Calculated properties

vacuum-separated Hf0.5Zr0.5O2 (010) slab containing 6 cation planes and constructed from the non-centrosymmetric orthorhombic structure (space group Pca2_1), each surface takes up 2 O as peroxide per 27 Å² cell, polar direction c, Hf and Zr ordered in alternate layers by r²SCAN+rVV10 (remark: not checked against measurements; the k-mesh can miss a band edge) -> electron affinity (from the bulk band edge, face with the higher vacuum level) 4.79 eV, electron affinity (from the bulk band edge, face with the lower vacuum level) 3.62 eV
t-ZrO2 (101) slab in vacuum (P42/nmc, 5 cation layers), hkl in the 3.6 × 3.6 × 5.2 Å cell setting, 3 NH3/45 Å² adsorbed on each face by r²SCAN+rVV10 (remark: not checked against measurements; sensitive to the arrangement of H; the k-mesh can miss a band edge) -> electron affinity (from the bulk band edge, mean of both faces) 0.56 eV